Simulation summary

Crystal; Symmetry; System; Method; Remark; Surface energy γ [J/m²]
WMoIrAg; Pmm2; (010) face, 20.2 Å thick film; r²SCAN; -; 2.16
Ti2IrGe2; P4/mnc; (101) face, 9.6 Å thick film; r²SCAN+SOC; doubtful: it includes the strain energy of another functional's geometry; 1.31
Ru2Rh3Pt4; C2/m; (100) face, 21.8 Å thick film; optB88-vdW; doubtful: it includes the strain energy of another functional's geometry; 2.96
SrSnS2; Pmn21; (010) face, 11.8 Å thick film; r²SCAN; -; 0.40